DFT results

ReSrH₉ (P6₃/mmc) was studied in PBE, where its electron effective mass m* equals 1.43 m_e.
Within PBE, VNbO₅ (Cm) is found to have an electron effective mass m* of 1.40 m_e.
Ga₄P₂AsSb (I4̄) (under biaxial strain of +1.6% in the (110) plane, other dimensions fixed) was studied in PBE, where its electron effective mass m* equals 0.05 m_e.
Within PBEsol, InGaO3 (Cm) (-1.6% uniaxial strain along [001]) is found to have an electron effective mass m* of 0.18 m_e.
cubic cesium cadmium chloride was studied in PBE, where its electron effective mass m* equals 0.25 m_e.
Within LDA, TiSi₃O₈ (Cmmm) (biaxial ε_∥ = -1.6%, (100) plane) is found to have an electron effective mass m* of 1.64 m_e.
Within mBJ, lithium zinc phosphide (F4̄3m) (biaxial ε_∥ = +1%, (001) plane) (remark: doubtful: the result may have an error that comes from the set-up or the analysis) is found to have an electron effective mass m* of 0.35 m_e.
B₂NP (P3m1) was studied in r²SCAN, where its electron effective mass m* equals 0.41 m_e.